{"formula": "aqueous [Sr(C6H4O2)(OH)(H2O)5]⁻", "case": "square antiprismatic, singlet, ligand bound by 2 phenolic O; ligand, in any protonation state: catecholate", "xc": "B3LYP-D4/C-PCM with 12 explicit outer waters", "remark": "a species often fell apart among outer waters", "mean bond length from Sr to the ligand's phenolic O [Å]": 2.561, "Sr–O(H) bond length (avg.) [Å]": 2.601, "mean Sr–O(aqua) distance [Å]": 2.717, "number of H-bonds donated by the solute to the outer waters": 8, "number of hydrogen bonds accepted from outer-sphere water molecules": 10}